Computed values

With r²SCAN+rVV10, we obtain for SiMe2(NMe2)2 adsorbed on hydroxylated α-Al2O3(0001), with 15.3 bridging OH per nm² (intact molecule, surface coverage 0.73 nm^-2) an adsorption-induced deformation energy of the surface of 0.05 eV, an adsorbate deformation energy of 0.29 eV, an interaction energy of the deformed adsorbate and surface of -1.17 eV and an adsorption energy contribution from nonlocal vdW correlation of -0.57 eV.
Calculations on tBuNH2 adsorbed on Si0.5Ge0.5(100)-(2×1), with one H on each dimer atom (coverage 0.82 per nm², intact) with r²SCAN+rVV10 (remark: one random arrangement of the alloy) yield an adsorption-induced deformation energy of the surface of 0.01 eV, an adsorbate deformation energy of 0.00 eV, an interaction energy of the deformed adsorbate and surface of -0.36 eV and an adsorption energy contribution from nonlocal vdW correlation of -0.25 eV.
With r²SCAN+rVV10, we obtain for AsH3 adsorbed on Si(111), with one CH3 on each top Si atom (coverage 0.87 per nm², intact) an adsorption-induced deformation energy of the surface of 0.00 eV, an adsorbate deformation energy of 0.00 eV, an interaction energy of the deformed adsorbate and surface of -0.15 eV, an adsorption energy contribution from nonlocal vdW correlation of -0.10 eV, an adsorption ΔZPE of 0.02 eV and a top harmonic vibrational wavenumber of the adsorbate of 2197 cm^-1.
With r²SCAN+rVV10, we obtain for pyridine adsorbed on β-Si3N4(0001) with 6.0 OH and 6.0 NH per nm² (intact molecule, surface coverage 0.67 nm^-2) (remark: the surface is metastable, as it has a lower form) an adsorption-induced deformation energy of the surface of 0.28 eV, an adsorbate deformation energy of 0.01 eV, an interaction energy of the deformed adsorbate and surface of -1.08 eV and an adsorption energy contribution from nonlocal vdW correlation of -0.25 eV.
Calculations on W(CO)6 on unpassivated CoSi2(111), Si-Co-Si trilayer-terminated (intact molecule, surface coverage 0.91 nm^-2) with r²SCAN+rVV10 (remark: partly dissociated, with a bond stretched by over 18%; at best metastable, as a reacted form is lower in r2SCAN+rVV10) yield an adsorption-induced deformation energy of the surface of 0.93 eV, an adsorbate deformation energy of 5.12 eV, an interaction energy of the deformed adsorbate and surface of -7.00 eV and an adsorption energy contribution from nonlocal vdW correlation of -0.83 eV.
With r²SCAN+rVV10, we obtain for AuMe3(PMe3) adsorbed on bare Cu(111) (coverage 0.67 per nm², intact) an adsorption-induced deformation energy of the surface of 0.02 eV, an adsorbate deformation energy of 0.20 eV, an interaction energy of the deformed adsorbate and surface of -1.50 eV and an adsorption energy contribution from nonlocal vdW correlation of -0.80 eV.
With r²SCAN+rVV10, we obtain for SiMe2(NMe2)2 adsorbed on bare amorphous InGaZnO4 (intact molecule, surface coverage 0.86 nm^-2) (remark: one small patch, and a learned potential made the glass) an adsorption-induced deformation energy of the surface of 0.80 eV, an adsorbate deformation energy of 0.66 eV, an interaction energy of the deformed adsorbate and surface of -3.62 eV and an adsorption energy contribution from nonlocal vdW correlation of -0.66 eV.
With r²SCAN+rVV10, we obtain for SiHMe3 adsorbed on amorphous SiO2 with 4.1 Si-CH3 per nm² (intact molecule, surface coverage 0.69 nm^-2) (remark: one small patch, and a learned potential made the glass) an adsorption-induced deformation energy of the surface of 0.04 eV, an adsorbate deformation energy of 0.01 eV, an interaction energy of the deformed adsorbate and surface of -0.47 eV and an adsorption energy contribution from nonlocal vdW correlation of -0.41 eV.
With r²SCAN+rVV10, we obtain for GaEt3 adsorbed on bare monoclinic HfO2(-111) (intact molecule, surface coverage 0.76 nm^-2) an adsorption-induced deformation energy of the surface of 0.31 eV, an adsorbate deformation energy of 0.59 eV, an interaction energy of the deformed adsorbate and surface of -2.81 eV and an adsorption energy contribution from nonlocal vdW correlation of -0.68 eV.
With r²SCAN+rVV10, we obtain for EtI adsorbed on bare α-MoO3(010) (intact molecule, surface coverage 0.77 nm^-2) an adsorption-induced deformation energy of the surface of 0.02 eV, an adsorbate deformation energy of 0.00 eV, an interaction energy of the deformed adsorbate and surface of -0.39 eV and an adsorption energy contribution from nonlocal vdW correlation of -0.26 eV.
Calculations on MeSH adsorbed on Ru(0001), with a quarter layer of O in hcp hollows (2×2) (intact molecule, surface coverage 0.99 nm^-2) with r²SCAN+rVV10 yield an adsorption-induced deformation energy of the surface of 0.05 eV, an adsorbate deformation energy of 0.02 eV, an interaction energy of the deformed adsorbate and surface of -1.72 eV, an adsorption energy contribution from nonlocal vdW correlation of -0.35 eV, an adsorption ΔZPE of 0.06 eV and a top harmonic vibrational wavenumber of the adsorbate of 3162 cm^-1.
With r²SCAN+rVV10, we obtain for HNMe2 adsorbed on amorphous Si2N2O with 1.7 NH2, 3.4 OH and 3.4 NH per nm² (coverage 0.85 per nm², intact) (remark: one small patch, and a learned potential made the glass; the surface is metastable, as it has a lower form) an adsorption-induced deformation energy of the surface of 0.36 eV, an adsorbate deformation energy of 0.01 eV, an interaction energy of the deformed adsorbate and surface of -1.16 eV and an adsorption energy contribution from nonlocal vdW correlation of -0.20 eV.
With r²SCAN+rVV10, we obtain for hexafluoroacetylacetone (enol) adsorbed on bare monoclinic WO3(001) (intact molecule, surface coverage 0.92 nm^-2) an adsorption-induced deformation energy of the surface of 0.25 eV, an adsorbate deformation energy of 0.46 eV, an interaction energy of the deformed adsorbate and surface of -1.76 eV and an adsorption energy contribution from nonlocal vdW correlation of -0.52 eV.
With r²SCAN+rVV10, we obtain for SiMeCl3 adsorbed on bare Co(0001) (intact molecule, surface coverage 1.19 nm^-2) (remark: at best metastable, as a reacted form is lower in r2SCAN+rVV10) an adsorption-induced deformation energy of the surface of 0.03 eV, an adsorbate deformation energy of 0.01 eV, an interaction energy of the deformed adsorbate and surface of -0.61 eV and an adsorption energy contribution from nonlocal vdW correlation of -0.44 eV.
With r²SCAN+rVV10, we obtain for Hf(OtBu)4 adsorbed on hydroxylated monoclinic ZrO2(-111), with 4.5 bridging OH per nm² (coverage 0.56 per nm², intact) (remark: a bond of the surface opens) an adsorption-induced deformation energy of the surface of 1.74 eV, an adsorbate deformation energy of 3.20 eV, an interaction energy of the deformed adsorbate and surface of -7.76 eV and an adsorption energy contribution from nonlocal vdW correlation of -1.41 eV.
Calculations on HCHO on the bare (101) surface of anatase TiO2 (intact molecule, surface coverage 0.86 nm^-2) with r²SCAN+rVV10 yield an adsorption-induced deformation energy of the surface of 1.40 eV, an adsorbate deformation energy of 1.74 eV, an interaction energy of the deformed adsorbate and surface of -4.22 eV, an adsorption energy contribution from nonlocal vdW correlation of -0.18 eV, an adsorption ΔZPE of 0.16 eV and a top harmonic vibrational wavenumber of the adsorbate of 3015 cm^-1.
Calculations on atomic Br adsorbed on bare C54-TiSi2(001) (0.64/nm² coverage) with r²SCAN+rVV10 (remark: the clean slab may have lower forms; the thin slab distorts; the surface is metastable, as it has a lower form; a bond of the surface opens) yield an adsorption-induced deformation energy of the surface of 0.31 eV, an interaction energy of the deformed adsorbate and surface of -4.23 eV, an adsorption energy contribution from nonlocal vdW correlation of -0.19 eV, an adsorption ΔZPE of 0.02 eV and a top harmonic vibrational wavenumber of the adsorbate of 119 cm^-1.
With r²SCAN+rVV10, we obtain for HBr adsorbate on the clean (110) surface of tungsten (intact molecule, surface coverage 0.88 nm^-2) (remark: at best metastable, as a reacted form is lower in r2SCAN+rVV10) an adsorption-induced deformation energy of the surface of 0.06 eV, an adsorbate deformation energy of 0.05 eV, an interaction energy of the deformed adsorbate and surface of -0.64 eV, an adsorption energy contribution from nonlocal vdW correlation of -0.25 eV, an adsorption ΔZPE of 0.03 eV and a top harmonic vibrational wavenumber of the adsorbate of 2007 cm^-1.
With r²SCAN+rVV10, we obtain for Cl adatom on a bare Mo(110) slab (0.89/nm² coverage) an adsorption-induced deformation energy of the surface of 0.10 eV, an interaction energy of the deformed adsorbate and surface of -4.67 eV, an adsorption energy contribution from nonlocal vdW correlation of -0.18 eV, an adsorption ΔZPE of 0.03 eV and a top harmonic vibrational wavenumber of the adsorbate of 277 cm^-1.
Calculations on MoOCl4 on an isolated monolayer of MoS2 (intact molecule, surface coverage 0.72 nm^-2) with r²SCAN+rVV10 (remark: the gap nearly closes, so it's sensitive to the cell and method) yield an adsorption-induced deformation energy of the surface of 0.00 eV, an adsorbate deformation energy of 0.00 eV, an interaction energy of the deformed adsorbate and surface of -0.54 eV, an adsorption energy contribution from nonlocal vdW correlation of -0.41 eV, an adsorption ΔZPE of 0.01 eV and a top harmonic vibrational wavenumber of the adsorbate of 1055 cm^-1.
Calculations on BCl3 on hydroxyl-covered wurtzite ZnO (10-10) with μ1-OH, bridging OH and H2O densities of 3.0, 3.0 and 3.0 nm⁻², respectively (intact molecule, surface coverage 0.75 nm^-2) with r²SCAN+rVV10 (remark: at best metastable, as a reacted form is lower in r2SCAN+rVV10; a bond of the surface opens) yield an adsorption-induced deformation energy of the surface of 1.47 eV, an adsorbate deformation energy of 1.81 eV, an interaction energy of the deformed adsorbate and surface of -5.20 eV, an adsorption energy contribution from nonlocal vdW correlation of -0.35 eV, an adsorption ΔZPE of 0.03 eV and a top harmonic vibrational wavenumber of the adsorbate of 1079 cm^-1.
With r²SCAN+rVV10, we obtain for SiH3(NMe2) adsorbed on TiN(111), with a full layer of O in the places of the next N, and H on one O in three (intact molecule, surface coverage 1.08 nm^-2) (remark: an idealized termination) an adsorption-induced deformation energy of the surface of 0.24 eV, an adsorbate deformation energy of 0.08 eV, an interaction energy of the deformed adsorbate and surface of -1.26 eV and an adsorption energy contribution from nonlocal vdW correlation of -0.38 eV.
Calculations on H adatom on a bare TaC(100) slab (0.78/nm² coverage) with r²SCAN+rVV10 yield an adsorption-induced deformation energy of the surface of 0.37 eV, an interaction energy of the deformed adsorbate and surface of -2.85 eV, an adsorption energy contribution from nonlocal vdW correlation of -0.01 eV, an adsorption ΔZPE of 0.17 eV and a top harmonic vibrational wavenumber of the adsorbate of 1707 cm^-1.